We ran rev-vdW-DF2 on ZrSiTe in P4/nmm and found that its energy of formation is -0.83 eV/atom.

We ran DFT (r2SCAN) on Hf₂Co₃NiSi₄ in P-4m2 (treated as non-magnetic) and found that its energy of formation is -0.70 eV/atom.

We ran DFT (r2SCAN) on NaCaPt₂Cd in Imm2 and found that its energy of formation is -0.62 eV/atom.

We ran DFT (r2SCAN) on UCoGa₅ in P4/mmm and found that its energy of formation is -0.38 eV/atom.

We ran r²SCANh on Lu₂Hf₄O₁₁ in Cm (treated as non-magnetic) and found that its energy of formation is -3.86 eV/atom.

When Ni₁₉O₂₁ in C2/m is calculated with r²SCAN+U, the energy of formation is -1.11 eV/atom.

When LiIr₂B₂ in I4/mmm is calculated with DFT (r2SCAN), the energy of formation is -0.35 eV/atom.

When Bi₂MgHfO₆ in R3 is calculated with DFT (r2SCAN), the energy of formation is -2.35 eV/atom.

When RbW₂O₆ in Fd-3m is calculated with DFT (r2SCAN), the energy of formation is -2.31 eV/atom.

We ran r²SCAN+rVV10 on In₃SbSeS₂ in P3m1 and found that its energy of formation is -0.56 eV/atom.

We ran DFT (PBEsol) on ZrTi₅Al₃ in P-6m2 and found that its energy of formation is -0.31 eV/atom.

When MnCrF6 in P-1 is calculated with r²SCAN+U, the energy of formation is -2.88 eV/atom.

We ran DFT (r2SCAN) on SrMgSn in F-43m and found that its energy of formation is -0.52 eV/atom.

When Nb₂Rh in I4/mcm is calculated with DFT (PBE), the energy of formation is -0.26 eV/atom.

We ran DFT (r2SCAN) on half-Heusler LiInGe and found that its energy of formation is -0.33 eV/atom.

When K₂NiP₂ in Pnma is calculated with DFT (r2SCAN), the energy of formation is -0.57 eV/atom.

We ran DFT (r2SCAN) on Ir2BeSi in Fm-3m and found that its energy of formation is -0.69 eV/atom.

We ran r²SCAN+rVV10 on BiMnS₂I in R3m and found that its energy of formation is -0.65 eV/atom.

We ran DFT (r2SCAN) on LiCuGe in I4₁/amd and found that its energy of formation is -0.21 eV/atom.

We ran DFT (r2SCAN) on SmGaSb₂ in C222₁ and found that its energy of formation is -0.75 eV/atom.

We ran DFT (PBE) on Cu₂MnVCl₆ in R-3 and found that its energy of formation is -0.82 eV/atom.

We ran hybrid DFT (HSE06) on CoFe₂CrO₆ in R3 and found that its energy of formation is -1.76 eV/atom.

When NaBa₂Cd₂Bi₄ in Cmce is calculated with DFT (r2SCAN), the energy of formation is -0.63 eV/atom.

We ran r²SCAN+U on Li₅V₃Te₇O₃₀ in P1 and found that its energy of formation is -1.57 eV/atom.